Simulation summary

| Formula | Symmetry | System | Theory | Remark | Highest zone-center phonon [cm⁻¹] |
|---|---|---|---|---|---|
| SnPtS4 | P3m1, No. 156 | +1.6% (0001) biaxial strain, out-of-plane dimension fixed | PBE+D3(BJ) | without LO-TO splitting | 340 |